Computed values

W(CO)6 adsorbate on the clean (111) surface of aluminum, coverage 0.91 × 10¹⁴ cm⁻², molecular state by r²SCAN+rVV10 (remark: at best metastable, as a reacted form is lower in r2SCAN+rVV10; some Bader basins are ill defined) => adsorbate net charge from Bader analysis -0.08 e
initially bare Si(100), with buckled dimers (p(2×2)), after adding 13.5 F per nm², one impact of a neutral 25 eV Kr atom, incident along the normal, on a line that passes 0.72 Å from F 1.0 Å above the top and 1.81 Å from Si 0.2 Å below the top, slab at 0 K, at the moment of the greatest force on the projectile by r²SCAN molecular dynamics (remark: one trajectory, not a mean) => F_net on the projectile 18.5 eV/Å, projectile–F nearest-neighbor distance 1.78 Å, projectile depth coordinate measured from the host's highest atom (positive into the solid) -2.21 Å
α-gallium(III) nitride, Li_Ga–Mg_Ga pair, net spin moment: 2 μB for charge +1, 1 μB for charge 0 by HSE06 (remark: the same atoms are lower as another defect; such energies were too low in their lab check) => vertical emission energy for recombination of a conduction band electron with the defect in charge state +1 1.61 eV, vertical optical ionization energy, hole to the valence band, initial charge state +1 1.60 eV
amorphous In-Ga-O with In:Ga = 3:1, O atom (bonded to 3 In and 1 Ga; 3.68 Å from the defect) at an O vacancy (charge +2; the missing O was bonded to 3 In and 1 Ga; nearest metals In at 2.1 Å, Ga at 2.4 Å, In at 2.5 Å, In at 2.7 Å and Ga at 3.3 Å) by r2SCAN (remark: not checked against measurements; a learned potential made the glass; without the cell's charged background, about 0.2 eV higher per unit of positive charge; with the core hole its sign may differ) => ΔEB(O 1s, initial state) with respect to the pristine-film O average 0.54 eV, initial-state O 1s core-level binding energy shift relative to the same atom in the defect-free structure -0.19 eV
boron nitride (F-43m), Ni_B center, charge 0, spin 3/2, about Td symmetry, nucleus: B with 4 N at 1.56 Å, 3.61 Å from the atom with the most spin, mean of 6 alike by r²SCAN on HSE06 geometries => ¹¹B quadrupolar coupling constant CQ -0.05 MHz, site spin magnetisation (Voronoi-cell integration) 0.000 electrons
iridium dioxide (P4_2/mnm), He_i center, most favorable site, He coordination: 6 O + 2 Ir, reference state: He(g) by r²SCAN+rVV10 on rescaled r²SCAN geometries (remark: not checked against measurements) => dissolution energy neglecting zero-point vibrations 2.00 eV, ZPE-corrected solution energy (ZPE from r2SCAN) 2.11 eV
reaction of adsorbed Ir(CH2CHCH2) with adsorbed O to give adsorbed Ir and adsorbed CH2CH(CH2)O on the (100) surface of iridium by rev-vdW-DF2 (remark: this method missed its lab check; the saddle is only one stage's, and another may be higher; DFT didn't follow the whole path; an earlier saddle may be higher) => energy barrier measured from the isolated adsorbed reactants 1.27 eV
reaction Ni(EtCp)2(g) + H2(g) + 2 SiH4(g) → NiSi2(s) + 7 C2H4(g) by RPBE//rev-vdW-DF2 (remark: this method missed its lab check, putting depositions too far uphill) => ΔE_elec of reaction -0.98 eV, ΔrG at 200 °C, pi = 1 bar for every gas -3.09 eV, ΔrG at 300 °C, pi = 1 bar for every gas -3.61 eV, ΔrG at 400 °C, pi = 1 bar for every gas -4.12 eV
hydroxylated wurtzite ZnO(0001), with 5.6 bridging OH per nm², C atom (in C10H14InO4; bonded to O and 2 C; one of 4 alike) of the adsorbed product of the step O-H* + In(acac)3 → O-In(acac)2* + Hacac, coverage 0.92 per nm² by r²SCAN ΔSCF on r²SCAN+rVV10 geometries (remark: not checked against measurements; the slab has an unscreened polarization field; the product may have lower forms) => initial-state part of the C 1s shift (relative to C bonded to O and 2 C in gaseous In(acac)3) -0.60 eV
reaction NiCp(NO)(g) + 2 AlI3(g) + 4 H2(g) → NiAl(s) + AlCp(g) + 1/2 N2(g) + H2O(g) + 6 HI(g) by ωB97M(2) with measured sublimation enthalpies and rev-vdW-DF2's formation energy of the solid (remark: the same calculation in ωB97M-V missed its lab check) => enthalpy of reaction at 298 K 2.86 eV
H atom adsorbed on Rh(111) at a H precoverage of 9.9 nm⁻², periodic surface cell of 1.01 square nanometres by rev-vdW-DF2 (remark: this method missed its lab check on clean surfaces) => ΔE_form, H2(g) reference -0.48 eV, shift in adsorption energy vs. the clean surface (positive if weaker) 0.04 eV
M-phase (P21/c) ZrO2 (-111) film with 6 layers of metal ions and vacuum on both sides, with 2 H2O taken up on each face, doped with 1 Ti for Zr per 44 Å² cell, dopants in the outermost cation layer by LDA on r²SCAN+rVV10 geometries (remark: the same calculation in r2SCAN+rVV10 missed its lab check) => ΔE_seg(Ti) referenced to the slab centre (favourable if < 0) -0.223 eV per Ti
decomposition of surface-bound SiH2Cl2 to surface-bound SiHCl2 and H on Si-terminated IrSi(011) (b < a < c) bearing an F precoverage of 5.1 per nm², periodic surface cell of 1.57 square nanometres by rev-vdW-DF2 (remark: not checked against measurements; it may split as it lands) => energy change of the surface reaction, each species adsorbed on its own -1.34 eV
ferroelectric orthorhombic hafnium dioxide, In_Hf center, net spin moment: 1 μB for charge -2, 0 μB for charge -3 by r2SCAN (remark: one charge is never the lowest (negative U); the same atoms are lower as another defect; one vibration describes it poorly; from an extrapolated curve; such barriers missed their lab check, and real ones can be far lower) => electron capture barrier from Marcus theory (initial charge state -2) 0.16 eV, nonradiative hole capture barrier in the Marcus approximation, charge state -3 before capture 1.76 eV
amorphous Ga2O3 (a-Ga2O3), Ga atom (bonded to 4 O; 3.74 Å from the defect) at an O vacancy (charge 0; the missing O was bonded to 3 Ga; nearest metals Ga at 1.6 Å, Ga at 1.6 Å, Ga at 2.7 Å, Ga at 3.1 Å and Ga at 3.6 Å) by r2SCAN (remark: not checked against measurements; a learned potential made the glass; with the core hole its sign may differ) => ΔEB(Ga 1s, initial state) with respect to the pristine-film Ga average 0.63 eV, initial-state Ga 1s core-level binding energy shift relative to the same atom in the defect-free structure 0.08 eV
α-cristobalite SiO2(101) slab bearing 4.9 single silanols (≡Si-OH) per square nanometer of surface, band of the Si-O stretch of OH bonded to Si (mixed with the bend of OH bonded to Si; motion of the slab's own bonds; 5 modes per cell) at the reacting site before the step Y-O-H* + HfCl4 → Y-O-HfCl3* + HCl (earlier: YCp3 binds at O-H and loses Cp as CpH, then H2O replaces the grafted group's Cp with OH, releasing CpH (twice)), slab model with a cell area of 1.6 nm² by PBEsol (remark: not checked against measurements; one OH had gained or lost an atom beforehand, which the equation doesn't show) => IR band intensity per simulation cell (electric field along the surface normal) 190 km/mol
Ge(100)-(2×1), with one OH and one H on each dimer, and every OH on the same side of the row, those unreacted O-H bonds that were held in place (1 per cell) around the step O-H* + Hf(NEtMe)4 → O-Hf(NEtMe)3* + HNEtMe, 1.3 nm² cell by finite-field PBEsol (remark: not checked against measurements; the product may have lower forms; each bond is taken as a local mode) => summed IR stretch intensity (after the step, E ⊥ surface) 8 km/mol
amorphous In-Ga-O with In:Ga = 1:5, O atom (neighbours Ga at 1.84 Å (which has 5 O), Ga at 1.87 Å (4 O), Ga at 1.97 Å (6 O)), defect-free, melt-quenched sample 8, broadened by 1 eV, energy scale aligned to the experimental peak of ZnO by r²SCAN with a full core hole (remark: not checked against measurements; a learned potential made the glass) => peak absorption cross section at the oxygen K edge (1st peak out of 2) 1.67 Mb, σ_abs at O K-edge peak 2 of 2 0.99 Mb
hydroxylated anatase TiO2(001) with 4.7×10¹⁴ cm⁻² terminal OH groups, reaction O-TiBr3* + H2O → O-TiBr2(OH)* + HBr (co-reactant's ligand exchange; following O-H* + TiBr4 → O-TiBr3* + HBr; the grafted Ti is bonded to one O and one OH of the surface), 1.28 nm² simulation cell by HSE06-D3(BJ)//r²SCAN+rVV10 (remark: not checked against measurements) => binding energy before reaction (negative if bound) -0.76 eV, energy change on going from the separated reactants to the separated products 0.21 eV, reaction energy at the most stable site found, from separated reactants to separated products -0.01 eV, reaction energy ΔE, separated reactants → adsorbed products (before desorption) -0.24 eV, product desorption energy 0.45 eV
loss of SiH3 from adsorbed SiH3N(CH3)2, giving N(CH3)2* and SiH3*, on Si-terminated NbSi2(10-12) already carrying 3.9 CH3O per nm², periodic surface cell of 1.53 square nanometres by harmonic transition-state theory on optB88-vdW//rev-vdW-DF2 (remark: the same calculation in rev-vdW-DF2 missed its lab check on clean surfaces' barriers; only an estimate, as no saddle converged; may be too fast, as any rise to the separated fragments isn't counted; further bonds break past the saddle) => log10 γ (reaction probability per gas-phase collision with the surface, no blocking by the layer, 300 °C) 0.0
Cl abstraction from adsorbed SiCl3N(C(CH3)(NCH3))(CH3), giving SiCl2N(C(CH3)(NCH3))(CH3)* and Cl*, on Ni/Si-terminated NiSi(010) (axes b < a < c) by rev-vdW-DF2 (remark: not checked against measurements; a lower, chelated state may have been missed) => energy change of the surface reaction, each species adsorbed on its own -1.20 eV
clean InN(0001)-2×2 with In adatoms, neutral B atom on In's site, 1.30 nm² cell by rev-vdW-DF2//r²SCAN+rVV10 (remark: r2SCAN+rVV10 missed its lab check; its electronic state is in doubt) => energy change on moving the solute from the fifth to the third atomic layer (negative if favourable) -0.36 eV
zircon-type hafnium orthosilicate, Ge_Hf center, net spin moment: 1 μB for charge +1, 0 μB for charge 0 by DD-r²SCAN (remark: such values missed their lab check) => relaxation energy in charge state +1, from the equilibrium geometry of charge state 0 1.12 eV, mean number of phonons emitted (Huang–Rhys factor) on relaxing in charge state +1 from the charge 0 geometry 28, effective vibrational energy ħΩ of the charge +1 state along the +1/0 configuration coordinate 33 meV, relaxation energy in charge state 0, from the equilibrium geometry of charge state +1 1.48 eV, mean number of phonons emitted (Huang–Rhys factor) on relaxing in charge state 0 from the charge +1 geometry 35, effective vibrational energy ħΩ of the charge 0 state along the +1/0 configuration coordinate 37 meV
non-crystalline InGaZnO4, reaction In-O + H2S → In-SH + H-O of one molecule with one In-O bond, one typical site: 2.12 Å bond, attacked In with 5 O neighbors, leaving O with 4 In neighbors, angles to the bond 90°, 99° and 117° by r²SCAN on r²SCAN+rVV10 geometries (remark: barely checked against measurements; a learned potential made the glass; other bonds change too; probably about 0.2 eV too low, to judge by coupled cluster on molecules; the search is unsure in glasses with a metal; the attacked bond doesn't fully break) => relative TS energy ΔETS (w.r.t. the gas-phase reactant and guest-free glass) 4.31 eV
amorphous In-Ga-Zn-O (In:Ga:Zn = 5:1:3), O atom (bonded to 2 In and 2 Zn; 3.58 Å from the defect) at an O vacancy holding two H (charge +2; as one H on metal and a hydroxyl; the missing O was bonded to 2 In and 2 Zn; nearest metals In at 1.9 Å, Zn at 2.1 Å, Zn at 2.2 Å, In at 2.6 Å and Zn at 3.7 Å) by LAK on r²SCAN geometries (remark: such values missed their lab check; a learned potential made the glass) => electric quadrupole coupling constant C_Q of the O-17 nucleus 2.66 MHz
amorphous Ga-Zn-O with Ga:Zn = 1:2, Zn atom (with a share of the trapped electrons; neighbours O at 1.93, 1.95 and 2.47 Å; nearest metal Zn at 2.51 Å; 1.41 Å from the defect) at an O vacancy (charge 0; the missing O was bonded to 1 Ga and 3 Zn; nearest metals Zn at 1.4 Å, Zn at 1.8 Å, Zn at 1.8 Å, Ga at 3.2 Å and Zn at 3.2 Å) by r2SCAN (remark: a learned potential made the glass; includes a lasting rearrangement of the glass) => gain ΔNs in sphere-integrated s-state occupation, referenced to the same atom in the defect-free system 0.09
elemental silver (Fm-3m), under uniaxial tension along [111], all other stress components relaxed by r2SCAN => transverse strain along [1-10] at 1% tensile strain -0.3 %, transverse strain along [1-10] at 2.5% tensile strain -0.7 %, transverse strain along [1-10] at 5% tensile strain -1.3 %, transverse strain along [1-10] at 7.5% tensile strain -1.7 %
gas-phase silylation Sc(Me-amd)Cp2 + SiH4 → Sc(Me-amd)(SiH3)Cp + CpH, Me-amd: N,N'-dimethylacetamidinate by r²SCAN-D4//ωB97X-D3(BJ) (remark: not checked against measurements) => H(products) − H(reactants) at 298 K 186.0 kJ mol⁻¹
bare θ-TaN(0001), ending in Ta, surface Ta atom (bonded to H and 3 N, and to C of the adsorbate; level with the adsorbate-free surface's top heavy atom; one of 2 alike) beside reacted EtSH (split into C2H5 (on Ta), S (on Ta) and H (on Ta)), 1.12 nm⁻² coverage by PBEsol ΔSCF on r²SCAN+rVV10 geometries (remark: its lab check passed, but had no case like this; the surface is metastable, as it has a lower form; other products may be lower) => ΔEB(Ta 4f7/2) relative to the substrate line -0.76 eV
gaseous ZrCp(NMe2), name: (cyclopentadienyl)(dimethylamido)zirconium by binary-encounter-Bethe (BEB) theory on G0W0 levels//ωB97X-D3(BJ) (remark: not checked against measurements) => Maxwellian EII rate coefficient at kT_e = 2 eV 3.7e-15 m³/s, Maxwellian EII rate coefficient at kT_e = 3 eV 1.6e-14 m³/s, Maxwellian EII rate coefficient at kT_e = 5 eV 6.3e-14 m³/s, Maxwellian EII rate coefficient at kT_e = 10 eV 2.4e-13 m³/s
gaseous P(NMe2)2, name: bis(dimethylamido)phosphorus by binary-encounter-Bethe (BEB) theory on G0W0 levels//ωB97X-D3(BJ) (remark: this method missed its lab check) => maximum total electron-impact ionization cross section 21.4 Å²
2H-stacked WSe2 (P63/mmc) in which iron substitutes for 4.17% of the tungsten atoms (impurity density 6.7×10²⁰ cm⁻³), bulk layered crystal, periodic array of neutral dopants, at the undoped r2SCAN+rVV10 lattice, third-lowest competing form, site symmetry mm2 by r²SCAN+rVV10 (remark: not checked against measurements) => energy relative to the preferred form with site symmetry -6m2 0.280 eV, average distance from Fe to its nearest neighbors 2.416 Å, shortest Fe nearest-neighbor distance 2.346 Å, longest Fe nearest-neighbor bond length 2.451 Å, displacement Δr of Fe relative to the host lattice site 0.26 Å